Simulation summary

Compound & Space group & System & Theory & Remark & Result \\
\hline
hexagonal indium telluride InTe & P6$_{3}$/mmc & carriers: holes & PBEsol, with HSE06's band energies & - & hole mobility from full matrix elements, along the best axis 370 cm²/(V s); hole mobility in the basal plane, where the crystal is tetragonal, trigonal or hexagonal 100 cm²/(V s); hole mobility along c, where the crystal is tetragonal, trigonal or hexagonal 370 cm²/(V s); weighted hole mobility, the mobility times the density-of-states mass to the power 3/2 43 cm²/(V s); momentum relaxation time of holes 35 fs; size of the Seebeck coefficient with 10¹⁸ holes per cm³, by that model 340 μV/K \\
tetragonal ordered In$_{0.5}$Al$_{0.5}$Sb & I$\bar{4}$2d & carriers: holes & PBEsol, with HSE06's band energies & - & hole mobility from full matrix elements, along the best axis 490 cm²/(V s); hole mobility in the basal plane, where the crystal is tetragonal, trigonal or hexagonal 490 cm²/(V s); hole mobility along c, where the crystal is tetragonal, trigonal or hexagonal 490 cm²/(V s); weighted hole mobility, the mobility times the density-of-states mass to the power 3/2 170 cm²/(V s); momentum relaxation time of holes 100 fs; size of the Seebeck coefficient with 10¹⁸ holes per cm³, by that model 380 μV/K \\
tetragonal AgAl$_{2}$AsTe$_{2}$ & I$\bar{4}$m2 & carriers: holes & PBEsol, with HSE06's band energies & - & hole mobility from full matrix elements, along the best axis 350 cm²/(V s); hole mobility in the basal plane, where the crystal is tetragonal, trigonal or hexagonal 350 cm²/(V s); hole mobility along c, where the crystal is tetragonal, trigonal or hexagonal 220 cm²/(V s); weighted hole mobility, the mobility times the density-of-states mass to the power 3/2 80 cm²/(V s); momentum relaxation time of holes 90 fs; size of the Seebeck coefficient with 10¹⁸ holes per cm³, by that model 340 μV/K \\
cubic lithium indium aluminum silicide Li$_{4}$In$_{3}$AlSi$_{4}$ & P$\bar{4}$3m & carriers: holes & PBEsol, with HSE06's band energies & - & hole mobility from full matrix elements, along the best axis 430 cm²/(V s); weighted hole mobility, the mobility times the density-of-states mass to the power 3/2 910 cm²/(V s); momentum relaxation time of holes 71 fs; size of the Seebeck coefficient with 10¹⁸ holes per cm³, by that model 480 μV/K; acoustic phonons' share of the holes' resistance, to the nearest 5% 20 %; holes' density-of-states mass on HSE06's bands 1.65 mₑ \\
TlYS2 & R-3m & carriers: holes & PBEsol, with HSE06's band energies & - & hole mobility from full matrix elements, along the best axis 110 cm²/(V s); hole mobility in the basal plane, where the crystal is tetragonal, trigonal or hexagonal 62 cm²/(V s); hole mobility along c, where the crystal is tetragonal, trigonal or hexagonal 110 cm²/(V s); weighted hole mobility, the mobility times the density-of-states mass to the power 3/2 19 cm²/(V s); momentum relaxation time of holes 16 fs; size of the Seebeck coefficient with 10¹⁸ holes per cm³, by that model 340 μV/K \\
Th3P4-type Ti$_{3}$N$_{4}$ & - & carriers: holes & PBEsol, with HSE06's band energies & - & hole mobility from full matrix elements, along the best axis 10 cm²/(V s); weighted hole mobility, the mobility times the density-of-states mass to the power 3/2 120 cm²/(V s); momentum relaxation time of holes 13 fs; size of the Seebeck coefficient with 10¹⁸ holes per cm³, by that model 660 μV/K; acoustic phonons' share of the holes' resistance, to the nearest 5% 40 %; holes' density-of-states mass on HSE06's bands 5.38 mₑ \\
hexagonal ordered Ge$_{0.5}$Si$_{0.5}$ & P$\bar{6}$m2 & carriers: holes & PBEsol, with HSE06's band energies & - & hole mobility from full matrix elements, along the best axis 5400 cm²/(V s); hole mobility in the basal plane, where the crystal is tetragonal, trigonal or hexagonal 5400 cm²/(V s); hole mobility along c, where the crystal is tetragonal, trigonal or hexagonal 1800 cm²/(V s); weighted hole mobility, the mobility times the density-of-states mass to the power 3/2 620 cm²/(V s); momentum relaxation time of holes 800 fs; size of the Seebeck coefficient with 10¹⁸ holes per cm³, by that model 250 μV/K \\
cubic lithium indium aluminum germanide Li$_{4}$In$_{3}$AlGe$_{4}$ & P$\bar{4}$3m & carriers: holes & PBEsol, with HSE06's band energies & - & hole mobility from full matrix elements, along the best axis 320 cm²/(V s); weighted hole mobility, the mobility times the density-of-states mass to the power 3/2 530 cm²/(V s); momentum relaxation time of holes 56 fs; size of the Seebeck coefficient with 10¹⁸ holes per cm³, by that model 490 μV/K; acoustic phonons' share of the holes' resistance, to the nearest 5% 10 %; holes' density-of-states mass on HSE06's bands 1.41 mₑ \\
tetragonal BeSiSb$_{2}$ & I$\bar{4}$2d & carriers: holes & PBEsol, with HSE06's band energies & - & hole mobility from full matrix elements, along the best axis 1600 cm²/(V s); hole mobility in the basal plane, where the crystal is tetragonal, trigonal or hexagonal 1600 cm²/(V s); hole mobility along c, where the crystal is tetragonal, trigonal or hexagonal 1500 cm²/(V s); weighted hole mobility, the mobility times the density-of-states mass to the power 3/2 400 cm²/(V s); momentum relaxation time of holes 260 fs; size of the Seebeck coefficient with 10¹⁸ holes per cm³, by that model 330 μV/K \\
thulium silver telluride TmAgTe2 & P3m1, trigonal & carriers: holes & PBEsol, with HSE06's band energies & - & hole mobility from full matrix elements, along the best axis 82 cm²/(V s); hole mobility in the basal plane, where the crystal is tetragonal, trigonal or hexagonal 82 cm²/(V s); hole mobility along c, where the crystal is tetragonal, trigonal or hexagonal 63 cm²/(V s); weighted hole mobility, the mobility times the density-of-states mass to the power 3/2 55 cm²/(V s); momentum relaxation time of holes 20 fs; size of the Seebeck coefficient with 10¹⁸ holes per cm³, by that model 450 μV/K \\
tetragonal copper gold tantalum telluride CuAu$_{2}$TaTe$_{4}$ & P$\bar{4}$2m & carriers: holes & PBEsol, with HSE06's band energies & - & hole mobility from full matrix elements, along the best axis 680 cm²/(V s); hole mobility in the basal plane, where the crystal is tetragonal, trigonal or hexagonal 680 cm²/(V s); hole mobility along c, where the crystal is tetragonal, trigonal or hexagonal 280 cm²/(V s); weighted hole mobility, the mobility times the density-of-states mass to the power 3/2 130 cm²/(V s); momentum relaxation time of holes 110 fs; size of the Seebeck coefficient with 10¹⁸ holes per cm³, by that model 370 μV/K \\
GaAlN2 & Pmc21 & carriers: holes & PBEsol, with HSE06's band energies & - & hole mobility from full matrix elements, along the best axis 51 cm²/(V s); weighted hole mobility, the mobility times the density-of-states mass to the power 3/2 150 cm²/(V s); momentum relaxation time of holes 40 fs; size of the Seebeck coefficient with 10¹⁸ holes per cm³, by that model 590 μV/K; acoustic phonons' share of the holes' resistance, to the nearest 5% 40 %; holes' density-of-states mass on HSE06's bands 2.42 mₑ \\
tetragonal MgHgSi$_{2}$P$_{4}$ & I$\bar{4}$ & carriers: both & PBEsol, with HSE06's band energies & not converged & hole mobility from full matrix elements, along the best axis 66 cm²/(V s); hole mobility in the basal plane, where the crystal is tetragonal, trigonal or hexagonal 65 cm²/(V s) \\
r-BN & R3m & carriers: holes & PBEsol, with HSE06's band energies & not converged & hole mobility from full matrix elements, along the best axis 210 cm²/(V s); hole mobility in the basal plane, where the crystal is tetragonal, trigonal or hexagonal 210 cm²/(V s); weighted hole mobility, the mobility times the density-of-states mass to the power 3/2 2100 cm²/(V s); momentum relaxation time of holes 74 fs \\
trigonal LiAl$_{3}$GeSb$_{2}$ & P3m1 & carriers: holes & PBEsol, with HSE06's band energies & - & hole mobility from full matrix elements, along the best axis 750 cm²/(V s); hole mobility in the basal plane, where the crystal is tetragonal, trigonal or hexagonal 750 cm²/(V s); hole mobility along c, where the crystal is tetragonal, trigonal or hexagonal 360 cm²/(V s); weighted hole mobility 140 cm²/(V s); momentum relaxation time of holes 120 fs; size of the Seebeck coefficient with 10¹⁸ holes per cm³, by that model 340 μV/K \\
cubic zinc beryllium selenide ZnBe$_{3}$Se$_{4}$ & P$\bar{4}$3m & carriers: holes & PBEsol, with HSE06's band energies & - & hole mobility from full matrix elements, along the best axis 120 cm²/(V s); weighted hole mobility, the mobility times the density-of-states mass to the power 3/2 130 cm²/(V s); momentum relaxation time of holes 45 fs; size of the Seebeck coefficient with 10¹⁸ holes per cm³, by that model 450 μV/K; acoustic phonons' share of the holes' resistance, to the nearest 5% 15 %; holes' density-of-states mass on HSE06's bands 1.06 mₑ \\
InAlTe2 & P63mc & carriers: holes & PBEsol, with HSE06's band energies & - & hole mobility from full matrix elements, along the best axis 360 cm²/(V s); hole mobility in the basal plane, where the crystal is tetragonal, trigonal or hexagonal 110 cm²/(V s); hole mobility along c, where the crystal is tetragonal, trigonal or hexagonal 360 cm²/(V s); weighted hole mobility, the mobility times the density-of-states mass to the power 3/2 62 cm²/(V s); momentum relaxation time of holes 38 fs; size of the Seebeck coefficient with 10¹⁸ holes per cm³, by that model 360 μV/K \\
trigonal yttrium silver sulfide YAgS$_{2}$ & P3m1 & carriers: holes & PBEsol, with HSE06's band energies & - & hole mobility from full matrix elements, along the best axis 22 cm²/(V s); hole mobility in the basal plane, where the crystal is tetragonal, trigonal or hexagonal 8 cm²/(V s); hole mobility along c, where the crystal is tetragonal, trigonal or hexagonal 22 cm²/(V s); weighted hole mobility, the mobility times the density-of-states mass to the power 3/2 110 cm²/(V s); momentum relaxation time of holes 8 fs; size of the Seebeck coefficient with 10¹⁸ holes per cm³, by that model 610 μV/K \\
cubic scandium nickel arsenide ScNiAs & F$\bar{4}$3m & carriers: holes & PBEsol, with HSE06's band energies & - & hole mobility from full matrix elements, along the best axis 670 cm²/(V s); weighted hole mobility, the mobility times the density-of-states mass to the power 3/2 280 cm²/(V s); momentum relaxation time of holes 140 fs; size of the Seebeck coefficient with 10¹⁸ holes per cm³, by that model 380 μV/K; acoustic phonons' share of the holes' resistance, to the nearest 5% 15 %; holes' density-of-states mass on HSE06's bands 0.55 mₑ \\
half-Heusler ZrPdGe & F-43m & carriers: holes & PBEsol, with HSE06's band energies & - & hole mobility from full matrix elements, along the best axis 180 cm²/(V s); weighted hole mobility, the mobility times the density-of-states mass to the power 3/2 250 cm²/(V s); momentum relaxation time of holes 76 fs; size of the Seebeck coefficient with 10¹⁸ holes per cm³, by that model 480 μV/K; acoustic phonons' share of the holes' resistance, to the nearest 5% 30 %; holes' density-of-states mass on HSE06's bands 1.28 mₑ \\
hexagonal ordered W$_{0.5}$Mo$_{0.5}$Se$_{2}$ & P$\bar{6}$m2 & carriers: holes & PBEsol, with HSE06's band energies & - & hole mobility from full matrix elements, along the best axis 480 cm²/(V s); hole mobility in the basal plane 480 cm²/(V s); hole mobility along c, where the crystal is tetragonal, trigonal or hexagonal 190 cm²/(V s); weighted hole mobility, the mobility times the density-of-states mass to the power 3/2 250 cm²/(V s); momentum relaxation time of holes 160 fs; size of the Seebeck coefficient with 10¹⁸ holes per cm³, by that model 410 μV/K \\
beta-Mg3As2 & P-3m1 & carriers: holes & PBEsol, with HSE06's band energies & - & hole mobility from full matrix elements, along the best axis 280 cm²/(V s); hole mobility in the basal plane, where the crystal is tetragonal, trigonal or hexagonal 48 cm²/(V s); hole mobility along c, where the crystal is tetragonal, trigonal or hexagonal 280 cm²/(V s); weighted hole mobility, the mobility times the density-of-states mass to the power 3/2 46 cm²/(V s); momentum relaxation time of holes 23 fs; size of the Seebeck coefficient with 10¹⁸ holes per cm³, by that model 360 μV/K \\
hexagonal GaGeAsS & P$\bar{6}$m2 & carriers: holes & PBEsol, with HSE06's band energies & - & hole mobility from full matrix elements, along the best axis 630 cm²/(V s); hole mobility in the basal plane 120 cm²/(V s); hole mobility along c, where the crystal is tetragonal, trigonal or hexagonal 630 cm²/(V s); weighted hole mobility, the mobility times the density-of-states mass to the power 3/2 120 cm²/(V s); momentum relaxation time of holes 60 fs; size of the Seebeck coefficient with 10¹⁸ holes per cm³, by that model 370 μV/K \\
tetragonal SiAs$_{4}$S$_{8}$ & I$\bar{4}$ & carriers: holes & PBEsol, with HSE06's band energies & - & hole mobility from full matrix elements, along the best axis 2 cm²/(V s); hole mobility in the basal plane, where the crystal is tetragonal, trigonal or hexagonal 2 cm²/(V s); hole mobility along c, where the crystal is tetragonal, trigonal or hexagonal 2 cm²/(V s); weighted hole mobility, the mobility times the density-of-states mass to the power 3/2 29 cm²/(V s); momentum relaxation time of holes 3 fs; size of the Seebeck coefficient with 10¹⁸ holes per cm³, by that model 680 μV/K \\